| Formula | Symmetry | System | Theory | Remark | Result |
|---|---|---|---|---|---|
| Mn3WO6 | R3 | - | HSE06 | - | calculated least direct gap 2.94 eV; calculated band gap with spin-orbit coupling 2.74 eV |
| Rb2TeSe4 | #12 | - | r²SCAN+rVV10 | - | density 4.57 g/cm³; energy above competing phases -26 meV/atom; cohesive energy 2.89 eV/atom |
| Lu3BiO6 | R-3 | - | HSE06 | - | calculated least direct gap 3.80 eV; calculated band gap with spin-orbit coupling 3.33 eV |
| Zn3(AsO4)2 | #14 | (011) surface | r²SCAN+rVV10 | - | surface energy 0.58 J/m2 |
| GaNb3O9 | #26 | - | r²SCAN, of the electrons alone, at long wavelengths | - | birefringence 0.183; refractive index 2.261 |
| Cu16Zn7GeSi8S32 | Cm | - | r²SCANh | - | calculated band gap 2.48 eV |
| CuSbTe2 | #62 | (001) surface | r²SCAN+rVV10 | - | ionization potential 4.98 eV |
| ScTiB4 | #191 | - | r2SCAN | - | bulk modulus 225 GPa |
| La3PtSn | #62 | - | r²SCAN+rVV10 | - | formation energy -0.95 eV/atom |
| Sc7Pd2Te2 | #44 | - | r2SCAN | the magnetic order is undecided | largest atomic moment 0.10 μB; magnetisation 0.04 T; size of the spin polarisation at Fermi level 3 %; lead of parallel spins over the best other order 1 meV per magnetic atom |
| Cu16Zn7BeGe8S32 | #111 | (101) surface | r2SCAN | - | surface energy 0.57 J/m2 |
| η2-CuAl | - | (31-3) surface | r2SCAN | - | work function 4.66 eV |
| Bi2Sn3Te6 | R-3m | - | r²SCAN+rVV10 | - | volume 33.2 Å³/atom |
| BaTiN2 | #129 | (001) surface | r2SCAN | - | semilocal ionisation energy 1.79 eV; semilocal electron affinity 0.79 eV |
| SrHgSiSe4 | #40 | - | HSE06 | - | calculated least direct gap 2.56 eV; calculated band gap with spin-orbit coupling 2.38 eV |
| TiMnIr2 | P4/mmm | - | r2SCAN | - | spin polarisation of the current, negative for the minority spin 0.00 %; lowest plasma frequency of any direction 3.46 eV; highest plasma frequency of any direction 4.92 eV; resistivity times mean free path 17.4 10⁻¹⁶ Ω m²; resistivity times mean free path, along the best axis 11.8 10⁻¹⁶ Ω m²; resistivity times mean free path, along the worst axis 23.0 10⁻¹⁶ Ω m² |